Compound; Symmetry; System; Theory; Calculated minimum direct band gap [eV]; lab value
Sb₂S₅; #43; -; hybrid DFT (HSE06); 3.019; -
Sb₂O₅; #43; (001) in-plane biaxial strain of +2%; hybrid DFT (HSE06); 2.550; -
BSH; #11; -; DD-PBE0; 5.356; -
Cs2AsCl5; I4mm; on the lattice of Fr2AsCl5; M06-SX; 4.706; -
Ba2LaNbO6; C2/m; +2% uniaxial strain along [010]; vdW-DF-C09; 3.131; -
BaO; #194; at 6 GPa; DFT (PBEsol); 2.024; BaO (NaCl type, Fm-3m) at ambient pressure: smallest direct gap = 3.98 eV (single crystal, 2 K, direct gap at X point)
LiCuF2; R-3m; -; GW (G0W0@HSE06); 4.996; -
Sc₂AlN₃; #12; constrained to the Sc₂GaN₃ lattice; GW (G0W0@PBE); 2.377; -
CdZn₃S₃Se; #160; under +3% shear between [0001] and [112̄0]; DFT (PBEsol); 1.190; -
CsRbPb₂F₆; #6; -; GW (G0W0@r2SCAN); 6.593; -
Ba₂H₂O₂ClBr; #156; -; DSH; 7.767; -
Bi₂GeO₅; #36; +3% biaxial (001) strain at constant perpendicular cell length; DFT (LDA); 2.492; Bi2GeO5 (orthorhombic, Cmc21): optical gap = 3.35 eV (powder, nanostructure, from absorption edge near 370 nm, nanosheet microflowers, UV-vis diffuse reflectance)
In₂Al₃As₅; #160; -; GW (G0W0@r2SCAN); 1.665; -
double perovskite Ba₂ZnWO₆; -; (110) in-plane biaxial strain of +1.2%; DD-RSH-CAM; 5.649; -
GaAl₃BAs₅; #160; -; vdW-DF-cx; 0.294; -
In2GaAlP4; Cm; -3.6% biaxial strain in the (100) plane; DFT (LDA); 1.108; -